Q: What does r2SCAN give for IrAl3 (P63/mmc)?
A: The temperature derivative of thermal pressure in the a direction at 300 K is 4.5 MPa/K, the b-axis thermal pressure coefficient at 300 K is 4.5 MPa/K and the c-axis thermal pressure coefficient at 300 K is 3.5 MPa/K.